Computed values

MnRh2Al4 [P4/mmm] (on the lattice of MnRh2Cd4) was studied in DFT-r2SCAN, where its bulk elastic modulus equals 43 GPa.
Within DFT-PBEsol, AlFe₁₄Pb [Cmmm, No. 65] (with the lattice vectors of Fe₁₄AlGe) is found to have a bulk elastic modulus of 223 GPa.
Within PET-OMat-S (machine-learned potential), IrNi₃Ti₄ [R3̄m, No. 166] is found to have a bulk elastic modulus of 169 GPa.
Sb₄Se₃ [R3̄m, No. 166] was studied in PET-OMAD-S (machine-learned potential), where its bulk elastic modulus equals 39 GPa.
Within DFT-r2SCAN, Ag2BrI [P4/mmm] is found to have a bulk elastic modulus of 43 GPa.
HfTi2PdNi3As4 [Pm] was studied in DFT-PBEsol, where its bulk elastic modulus equals 152 GPa.
Mo₈TaW₂ [C2/m, No. 12] was studied in EAM (force field), where its bulk elastic modulus equals 280 GPa.
AlC₂SeTi₄ [P6̄m2, No. 187] was studied in PET-MAD-S 1.6 (machine-learned potential), where its bulk elastic modulus equals 138 GPa.
Mg₅S₂Te₄Zn [Cm, No. 8] was studied in PET-OMat-S (machine-learned potential), where its bulk elastic modulus equals 41 GPa.
Within DFT-PBEsol, TiTa2W8 [C2/m] is found to have a bulk elastic modulus of 278 GPa.
MnFeCo20Cu2 [Amm2] was studied in SevenNet-0 (machine-learned potential), where its bulk elastic modulus equals 146 GPa.
Within PET-OMAD-S (machine-learned potential), Br₂I₂Rb₂Sn [I4/mmm, No. 139] (with the lattice vectors of Rb₂GeBr₂I₂) is found to have a bulk elastic modulus of 24 GPa.
GaInPSb [P222₁, No. 17] was studied in DFT-PBEsol, where its bulk elastic modulus equals 58 GPa.
NiS₂ [P6₃mc, No. 186] was studied in r2SCAN+D3(BJ), where its bulk elastic modulus equals 55 GPa. As measured, NiS2 (vaesite, Pa-3) has a bulk modulus of 109 GPa (linear P-V fit to 4 GPa, static compression).
Mn₂Ni₂Pt₃ [R3m, No. 160] was studied in MACE-MPA-0 (machine-learned potential), where its bulk elastic modulus equals 178 GPa.
Within DFT-r2SCAN, PdAg [Pmmn] is found to have a bulk elastic modulus of 140 GPa.
Ru₂Te [P6₃/mmc, No. 194] was studied in DFT-PBEsol, where its bulk elastic modulus equals 193 GPa.
AsBa₄Br₂Sb [I4̄m2, No. 119] was studied in PET-OMat-S (machine-learned potential), where its bulk elastic modulus equals 22 GPa.
Within PET-OMAD-S (machine-learned potential), AlNb₆Pb [Pm3̄, No. 200] is found to have a bulk elastic modulus of 145 GPa.
Within DFT-r2SCAN, RhRuTi₆ [I4/mmm, No. 139] is found to have a bulk elastic modulus of 151 GPa.
Within MEAM (force field), CrNi₃ [Pmmm, No. 47] is found to have a bulk elastic modulus of 185 GPa.
Ge3SiC2 [Cm] was studied in PET-OMat-S (machine-learned potential), where its bulk elastic modulus equals 117 GPa.
Within EAM (force field), Co2Cu4Al [R3m] is found to have a bulk elastic modulus of 105 GPa.
Cs₂I₆Th [Fm3̄m, No. 225] was studied in DFT-r2SCAN, where its bulk elastic modulus equals 9 GPa.